{"compound": "trigonal Mg2O3V", "space_group": "P-3m1", "system": "temperature: 300, mass of: V, mass: 24.3", "method": "Boltzmann equation in r2SCAN+U, with V's mass set to 24.3", "mean width of the phonons, as a share of their frequency, at 300 K by the Boltzmann equation in r2SCAN+U, with one element's mass changed [%]": 0.50, "share of the lattice thermal conductivity that is tunnelling between modes at 300 K by the Boltzmann equation in r2SCAN+U, with one element's mass changed [%]": 0.79, "share of the heat-carrying phonons' scattering that is by four-phonon collisions at 300 K by the Boltzmann equation in r2SCAN+U, with one element's mass changed [%]": 9.6, "free path beyond which half of the heat is carried at 300 K by the Boltzmann equation in r2SCAN+U, with one element's mass changed [nm]": 31.1}
{"compound": "tetragonal NiO6TeTi", "space_group": "P4_2nm", "system": "temperature: 300, mass of: Te, mass: 53.0", "method": "Boltzmann equation in r2SCAN+U, with Te's mass set to 53", "mean width of the phonons, as a share of their frequency, at 300 K by the Boltzmann equation in r2SCAN+U, with one element's mass changed [%]": 1.14, "share of the lattice thermal conductivity that is tunnelling between modes at 300 K by the Boltzmann equation in r2SCAN+U, with one element's mass changed [%]": 2.63, "share of the heat-carrying phonons' scattering that is by four-phonon collisions at 300 K by the Boltzmann equation in r2SCAN+U, with one element's mass changed [%]": 3.3, "free path beyond which half of the heat is carried at 300 K by the Boltzmann equation in r2SCAN+U, with one element's mass changed [nm]": 60.8}
{"compound": "rhombohedral AlFeLa2O6", "space_group": "R-3", "system": "temperature: 300, mass of: Al, mass: 55.9", "method": "Boltzmann equation in r2SCAN+U, with Al's mass set to 55.9", "mean width of the phonons, as a share of their frequency, at 300 K by the Boltzmann equation in r2SCAN+U, with one element's mass changed [%]": 3.08, "share of the lattice thermal conductivity that is tunnelling between modes at 300 K by the Boltzmann equation in r2SCAN+U, with one element's mass changed [%]": 13.47, "share of the heat-carrying phonons' scattering that is by four-phonon collisions at 300 K by the Boltzmann equation in r2SCAN+U, with one element's mass changed [%]": 16.6, "free path beyond which half of the heat is carried at 300 K by the Boltzmann equation in r2SCAN+U, with one element's mass changed [nm]": 4.3}
{"compound": "Mg3NiO4", "space_group": "Pm-3m", "system": "temperature: 300, mass of: Ni, mass: 24.3", "method": "Boltzmann equation in r2SCAN+U, with Ni's mass set to 24.3", "mean width of the phonons, as a share of their frequency, at 300 K by the Boltzmann equation in r2SCAN+U, with one element's mass changed [%]": 0.60, "share of the lattice thermal conductivity that is tunnelling between modes at 300 K by the Boltzmann equation in r2SCAN+U, with one element's mass changed [%]": 2.00, "share of the heat-carrying phonons' scattering that is by four-phonon collisions at 300 K by the Boltzmann equation in r2SCAN+U, with one element's mass changed [%]": 9.0, "free path beyond which half of the heat is carried at 300 K by the Boltzmann equation in r2SCAN+U, with one element's mass changed [nm]": 70.6}
{"compound": "rhombohedral CaO2V", "space_group": "R-3m", "system": "temperature: 300, mass of: Ca, mass: 137.0", "method": "Boltzmann equation in r2SCAN+U, with Ca's mass set to 137", "mean width of the phonons, as a share of their frequency, at 300 K by the Boltzmann equation in r2SCAN+U, with one element's mass changed [%]": 1.18, "share of the lattice thermal conductivity that is tunnelling between modes at 300 K by the Boltzmann equation in r2SCAN+U, with one element's mass changed [%]": 0.59, "share of the heat-carrying phonons' scattering that is by four-phonon collisions at 300 K by the Boltzmann equation in r2SCAN+U, with one element's mass changed [%]": 5.0, "free path beyond which half of the heat is carried at 300 K by the Boltzmann equation in r2SCAN+U, with one element's mass changed [nm]": 63.3}
{"compound": "monoclinic I2MnO6", "space_group": "P2_1", "system": "temperature: 300, mass of: Mn, mass: 13.9", "method": "Boltzmann equation in r2SCAN+U, with Mn's mass set to 13.9", "mean width of the phonons, as a share of their frequency, at 300 K by the Boltzmann equation in r2SCAN+U, with one element's mass changed [%]": 2.73, "share of the lattice thermal conductivity that is tunnelling between modes at 300 K by the Boltzmann equation in r2SCAN+U, with one element's mass changed [%]": 12.91, "share of the heat-carrying phonons' scattering that is by four-phonon collisions at 300 K by the Boltzmann equation in r2SCAN+U, with one element's mass changed [%]": 8.6, "free path beyond which half of the heat is carried at 300 K by the Boltzmann equation in r2SCAN+U, with one element's mass changed [nm]": 21.1}
{"compound": "galaxite (Al2MnO4)", "system": "temperature: 300, mass of: Mn, mass: 24.3", "method": "Boltzmann equation in r2SCAN+U, with Mn's mass set to 24.3", "mean width of the phonons, as a share of their frequency, at 300 K by the Boltzmann equation in r2SCAN+U, with one element's mass changed [%]": 1.10, "share of the lattice thermal conductivity that is tunnelling between modes at 300 K by the Boltzmann equation in r2SCAN+U, with one element's mass changed [%]": 4.00, "share of the heat-carrying phonons' scattering that is by four-phonon collisions at 300 K by the Boltzmann equation in r2SCAN+U, with one element's mass changed [%]": 3.0, "free path beyond which half of the heat is carried at 300 K by the Boltzmann equation in r2SCAN+U, with one element's mass changed [nm]": 51.6}
{"compound": "rhombohedral CuGdO2", "space_group": "R-3m", "system": "temperature: 300, mass of: Gd, mass: 55.9", "method": "Boltzmann equation in r2SCAN+U, with Gd's mass set to 55.9", "mean width of the phonons, as a share of their frequency, at 300 K by the Boltzmann equation in r2SCAN+U, with one element's mass changed [%]": 1.60, "share of the lattice thermal conductivity that is tunnelling between modes at 300 K by the Boltzmann equation in r2SCAN+U, with one element's mass changed [%]": 1.00, "share of the heat-carrying phonons' scattering that is by four-phonon collisions at 300 K by the Boltzmann equation in r2SCAN+U, with one element's mass changed [%]": 13.0, "free path beyond which half of the heat is carried at 300 K by the Boltzmann equation in r2SCAN+U, with one element's mass changed [nm]": 89.2}